First-principles data

| Compound | Case | Method | Distance from the Mo centre to the nearest ligand C atom [Å] | Largest Mo–C separation between centre and ligand [Å] | Internuclear separation R(Mo–Cl) [Å] | θ(Cl-Mo-Cp) [°] | Cnt–Mo–Cnt angle (Cnt = cyclopentadienyl centroid) [°] |
|---|---|---|---|---|---|---|---|
| gaseous MoCp2Cl⁻ | singlet, anion of: chlorobis(cyclopentadienyl)molybdenum | ωB97X-D3(BJ) | 2.209 | 2.304 | 2.540 | 107 | 146 |